DFT results

crystal & system & method & remark & Bader charge of the reacting Ti atom at the transition state [e] & Bader charge of the reacting Ru atom at the transition state [e] & Bader charge of the reacting O atom at the transition state [e] \\
\hline
bare TiN(100) & reaction RuO4 → RuO3* + O* at a full inhibitor layer of thiophene (bound by thiophene → C4H3S* + ½ H2; 3.9 per nm²), less one molecule per cell,, 1.78 nm² cell & r2SCAN+rVV10 & an unconfirmed saddle; other bonds change too & 1.96 & 1.33 & -0.97 \\